{"formula": "LiAgSb₂O₄", "sg": "Pm, #6", "xc": "DFT-r2SCAN", "mean electron effective mass [electron masses]": 1.13}
{"formula": "Pb₂CdS₃", "sg": "Immm, #71", "case": "(100) surface, thickness t = 8.0 Å", "xc": "DFT-PBEsol", "surface energy [J/m²]": 0.46}
{"formula": "TiW", "sg": "Pmmn, #59", "case": "neutral vacancy on the tungsten sublattice (V_W) (next to 8 Ti and 6 W), calculated in a cell of 32 atoms", "xc": "optB88-vdW", "density of states within about 0.4 eV of the Fermi level [states/eV per atom]": 1.368}
{"formula": "6H-BaTiO₃", "case": "selenium incorporated on the oxygen sublattice (Se_O) (site 1 of 2), on 1 of 18 sublattice sites", "xc": "r2SCAN+D3(BJ)-ATM", "substitution energy [eV]": 4.79}
{"formula": "Y₂RuIn₃", "sg": "P6₃/mmc, #194", "case": "neutral interstitial ruthenium (Ruᵢ), 36-atom supercell, referenced to the pure elements", "xc": "DFT-r2SCAN", "formation energy [eV]": 2.03}
{"formula": "Nb₆VPt", "sg": "I4/mmm, #139", "case": "(100) surface, thickness t = 6.8 Å", "xc": "DFT-PBEsol", "surface energy [J/m²]": 2.44}
{"formula": "KHSeO₃", "sg": "P1̄, #2", "case": "(110) surface, thickness t = 10.0 Å", "xc": "DFT-r2SCAN", "surface energy [J/m²]": 0.25}
{"formula": "BaAuIn₂Si", "sg": "I4mm, #107", "case": "(100) surface, thickness t = 6.9 Å", "xc": "DFT-HSE06", "work function [eV]": 3.62}
{"formula": "MgS", "sg": "P63mc", "case": "(10-10) surface, 3.5 Å film", "xc": "HSE06@PBE", "calculated band gap [eV]": 2.13}
{"formula": "ordered Sn₀.₅Ge₃.₅C", "sg": "I4̄m2, #119", "case": "(100) surface, thickness t = 3.7 Å", "xc": "DFT (LDA)", "remark": "doubtful", "density of states within about 0.2 eV of the Fermi level [states/eV per atom]": 0.267}
{"formula": "Ta₂MoAlN₂", "sg": "P2₁/m, #11", "case": "titanium incorporated on the tantalum sublattice (Ti_Ta) (site 1 of 2), on 1 of 8 sublattice sites", "xc": "DFT-r2SCAN", "density of states within about 0.4 eV of the Fermi level [states/eV per atom]": 0.343}
{"formula": "AuSnSb₂", "sg": "Cmmm, #65", "case": "(100) surface, thickness t = 5.9 Å", "xc": "vdW-DF3-opt2", "remark": "doubtful: it includes the strain energy of another functional's geometry", "surface energy [J/m²]": 0.44}
{"formula": "Ti₂FeAl₃", "sg": "P6₃/mmc, #194", "case": "neutral vacancy on the aluminum sublattice (V_Al), calculated in a cell of 36 atoms", "xc": "PBEsol+DMFT", "largest lasting moment of a d shell in the paramagnet [μB]": 1.035, "largest instantaneous moment of a d shell [μB]": 2.025}
{"formula": "MgZnGeSiAs4", "sg": "I-4", "xc": "WC", "mean electron effective mass [electron masses]": 0.06}
{"formula": "RuPt5Pd4", "sg": "P4/mmm", "case": "(110) surface, 7.7 Å film", "xc": "DFT-HSE06", "calculated band gap [eV]": 0.00}
{"formula": "Y2FeNiGe4", "sg": "Amm2", "xc": "MACE-MPA-0 (machine-learned potential)", "remark": "without LO-TO splitting", "highest zone-center phonon frequency [cm⁻¹]": 281}